Computed values

WAl2Cu in P4/mmm; DFT (r2SCAN); average volume per atom 14.1 Å^3/atom
monoclinic Al4GaBP6 in #8; rMS-RPBEl; average volume per atom 19.2 Å^3/atom
Sn3GeO8 in Immm; DFT (r2SCAN); average volume per atom 11.4 Å^3/atom
tetragonal Ni2ScSi2 in #139; HISS; average volume per atom 13.5 Å^3/atom
trigonal WVC in #157; PET-OMAD-S (machine-learned potential); average volume per atom 11.5 Å^3/atom
tetragonal Zn2Au2La in #139, +1.5% uniaxial strain along [001]; DFT (r2SCAN); average volume per atom 20.9 Å^3/atom
cubic GaMn2Re in #225; DFT (PBEsol); average volume per atom 12.1 Å^3/atom
monoclinic ordered Sn0.5Ge0.5Te in #6; DFT-LDA; average volume per atom 28.0 Å^3/atom